Within DFT-PBEsol, Ta8Pt (100) (space group I4/mmm) (film 19.2 angstroms in thickness) is found to have a density of states N(E) averaged over approximately EF ± 0.2 eV of 0.866 states/eV per atom. Ti2MoCu (110) (space group Fm-3m) (film 8.7 angstroms in thickness) was studied in WC, where its density of states N(E) averaged over approximately EF ± 0.2 eV equals 1.010 states/eV per atom. Ca4Mg (110) (space group P-421c) (film 9.9 angstroms in thickness) was studied in vdW-DF2 (remark: doubtful), where its density of states N(E) averaged over approximately EF ± 0.2 eV equals 1.152 states/eV per atom. Zr4PtCu (space group P4/mmm) was studied in DFT (r2SCAN), where its density of states N(E) averaged over approximately EF ± 0.2 eV equals 0.598 states/eV per atom.